First-principles data

## ordered Cd₀.₅Hg₀.₂₅Zn₀.₂₅S [I4̄], neutral vacancy on the Hg sublattice, 32-atom cell
r²SCAN results
mean outward shift of the defect site's first shell of neighbours: -0.087 Å
largest shift of a host atom: 0.112 Å

## tetrataenite (FeNi), (110) surface plane, 3.5 Å film
WC results
surface energy: 3.04 J/m2

## Zr₂CoGa [P2₁/m], substitutional Mo on the Zr site (16-fold site), 1 in 16
r²SCAN results
remark: doubtful: it includes the strain energy of another functional's geometry
substitution energy: 1.52 eV

## CsRb₂Ag₃AsP [R3m]
HSE results
density: 4.920 g/cm³
mean distance to the nearest neighbour: 2.914 Å
lattice constant a: 6.288 Å
lattice constant c: 21.69 Å
mean distance from As to its 3 nearest neighbours: 2.549 Å
mean distance from P to its 3 nearest neighbours: 2.453 Å